MgZrF₆ (P4/mmm, #123)
functional: LDA
formation energy from the elements: -3.7 eV atom⁻¹

CsBi₄Te₆ (C2/m, #12), +2% biaxial strain in the (100) plane, other dimensions held
functional: PBEsol
electron effective mass m*: 0.17 m_0

Cu₆SnMoS₈ (F-43m, #216), at 8 GPa
functional: HSE06
calculated direct band gap: 1.980 eV
directionally averaged hole effective mass (harmonic mean): 0.522 m_0

Nb6NiAu (Pm-3)
functional: r2SCAN+rVV10
average volume per atom: 17 A^3/atom